Calculations on MnFe3Ni2Ge2 (space group Fmmm) with LDA (remark: doubtful: it includes the strain energy of another functional's geometry) yield an energy of formation of -0.16 eV/atom.
Calculations on TlLiMg3O4 (space group Cm, no. 8) with HSE06 yield a calculated smallest direct gap of 3.915 eV.
Calculations on SrMgCuSi2 (space group I-4m2) with PET-OMat-S (machine-learned potential) yield a shear modulus (Hill average) of 45.92 GPa, a Young's modulus (Hill average) of 111.1 GPa, an elastic constant C11 of 114.4 GPa, an elastic constant C12 of 34.00 GPa, an elastic constant C13 of 36.93 GPa and an elastic constant C33 of 132.0 GPa.
With r2SCAN, we obtain for Mg2Cu3S4Te (space group R3m, no. 160) (+1.5% uniaxial strain along [0001]) (remark: without LO-TO splitting) a top optical phonon of 403 cm-1.
Calculations on Zn2SeTe (space group R3m, no. 160) (+3% biaxial strain in the (0001) plane) with PBEsol yield a lowest optical phonon at the zone centre (negative if imaginary) of 45.83 cm⁻¹.
Calculations on Co2Ni3Cu (space group P4/mmm) with HSE06 yield a density of states within about 0.4 eV of the Fermi level of 0.479 states/eV per atom, a spin polarisation near the Fermi level of -56.52 % and a largest spin moment on one atom of 2.171 μB.
With r2SCAN+D3(BJ), we obtain for Rb2PdSeS (space group C2/m) a mean electronic relative permittivity of 5.411 and a long-wavelength refractive index (mean over directions) of 2.326.
Calculations on antiperovskite Co3MgC with PBEsol yield a volume of 10.4 Å³/atom.
Calculations on Al6AsN5 (space group P31m, no. 157) with PBEsol yield a transverse speed of sound in a polycrystal of 5.117 km/s and an elastic Debye temperature of 741.2 K.
Calculations on α-lithium boron nitride with DD-RSH-CAM yield a calculated band gap of 5.75 eV.
With optB88-vdW, we obtain for TaAl (space group Immm, no. 71) a density of states within about 0.2 eV of the Fermi level of 0.691 states/eV per atom and a mean Fermi velocity of 4.601 10⁵ m/s.
Calculations on TiRuCoP2 (space group I-4m2, no. 119) (on the lattice of ScRuCoP2) with r2SCAN yield a density of states within about 0.2 eV of the Fermi level of 0.563 states/eV per atom, a Drude plasma energy (mean over directions) of 3.852 eV, a Drude plasma energy (in the basal plane) of 3.271 eV, a Drude plasma energy (along c) of 4.808 eV, a resistivity times mean free path, ρλ (mean over directions) of 13.07 10⁻¹⁶ Ω m² and a resistivity times mean free path, ρλ (in the basal plane) of 16.66 10⁻¹⁶ Ω m².